Calculated properties

Compound  Symmetry  System  Theory  Volume [Å³ per atom]
LiCa2YTi4O12  I4/mmm  at 4 GPa  DFT (LDA)  10.8